transition-state theory on r2SCAN+rVV10 predicts that bis(cyclopentadienyl)ruthenium adsorbed on a full inhibitor layer of bis(dimethylamino)dimethylsilane (bound by SiMe2(NMe2)2 → SiC6H17N2* + ½ H2; 1.9 per nm²), less one molecule per cell, on bare Ru(0001) slab (lateral cell area: 1.57 nm²) (remark: not checked against measurements; it binds more strongly between the inhibitors; rates may be too high at low temperature; with estimated vibrations) has an Arrhenius E_a for molecular desorption at 250 °C of 0.93 eV, a log₁₀ of the Arrhenius prefactor for desorption of the intact molecule, in s⁻¹, at 250 °C of 16.3, a base-10 logarithm of the rate constant for desorption of the intact molecule in s⁻¹ at 150 °C of 5.2, a base-10 logarithm of the rate constant for desorption of the intact molecule in s⁻¹ at 250 °C of 7.3 and a base-10 logarithm of the rate constant for desorption of the intact molecule in s⁻¹ at 350 °C of 8.7.
transition-state theory on rev-vdW-DF2//r2SCAN+rVV10 gives trimethylaluminium adsorbed on bare Mo(110) slab (lateral cell area: 1.12 nm²) (remark: this method missed its lab check on desorption; a lower, reacted state exists) an Arrhenius E_a for molecular desorption at 250 °C of 1.83 eV, a base-10 logarithm of the rate constant for desorption of the intact molecule in s⁻¹ at 150 °C of -2.3, a base-10 logarithm of the rate constant for desorption of the intact molecule in s⁻¹ at 250 °C of 1.9, a base-10 logarithm of the rate constant for desorption of the intact molecule in s⁻¹ at 350 °C of 4.8 and a base-10 logarithm of the rate constant for desorption of the intact molecule in s⁻¹ at 450 °C of 6.8.
r2SCAN meta-GGA gives an extra Cu atom in amorphous MgAl2O4 (charge +1, Fermi level at mid-gap, mean over cells' lowest sites) (remark: not checked against measurements; a learned potential made the glass) a heat of solution relative to bulk Cu of 1.37 eV and an insertion energy relative to an isolated Cu atom of -2.53 eV.
optB88-vdW//rev-vdW-DF2 gives BC* → B* + C* on the Ir(111) surface (remark: the same calculation in rev-vdW-DF2 missed its lab check) an energy barrier for the surface reaction from the adsorbed initial state of 0.95 eV.
r2SCAN meta-GGA predicts that an In atom (bonded to 6 O at 2.11 to 2.32 Å) in a-InGaZnO (In:Ga:Zn = 10:1:1) (defect-free, melt-quenched sample 2) (remark: such values missed their lab check, which had only other elements; a learned potential made the glass; the sign means little, as η is near 1) has a quadrupole coupling constant C_Q of ¹¹⁵In of -153 MHz and an electric field gradient asymmetry parameter of 0.98.
DFT-LDA predicts that germanium-alloyed rutile TiO2 containing 1 Ge in place of Ti per 8 formula units (coherent (110) epilayer on IrO2, Cm symmetry, axes referred to the ideal rutile cell, a ≤ b, monodomain, constant-strain response at 0 K) (remark: the same calculation in r2SCAN+rVV10 missed its lab check; for one orientation of the dopants; seems to include a switch that may be irreversible; the cell is polar, so this may be a frozen ferroelectric's response; undoped rutile TiO2 comes out much too soft) has an out-of-plane dielectric constant between fields of ±1 MV/cm of 172, a change in out-of-plane polarization from 0 to 1 MV/cm, for the stiffer sign of the field of 8.70 μC cm⁻² and a stored energy density at an out-of-plane field of 1 MV/cm in the stiffer direction of 4.24 J/cm³.
PBEsol ΔSCF on r2SCAN+rVV10 geometries gives a surface Zr atom (bonded to 6 O, and to Cl of the adsorbate; 1.3 Å below the adsorbate-free surface's top heavy atom) beside reacted HCl (split into Cl (on Zr) and H (on O)) on bare monoclinic ZrO2(-111) (coverage 0.75 per nm²) (remark: its lab check passed, but had no case like this; its calibration, in a metal, may not carry over; other products may be lower; less sure for a transition metal in a compound) a Zr 3d5/2 core ionization energy (relative to the vacuum level of the surface with no adsorbate, calibrated using one experimental peak) of 186.48 eV.
RPBE on r2SCAN geometries predicts that the recoil ejection of OH from the surface of (0001) surface of β-Si3N4 bearing 6.0 OH and 6.0 NH per nm² (kick along the outward normal to the group OH as a whole, which has 1 O-Si bond to the surface and whose O is outermost, 1.50 nm² cell at 0 K) (remark: not checked against measurements) has a ΔE for removal of neutral OH to infinity (all atoms frozen) of 5.45 eV.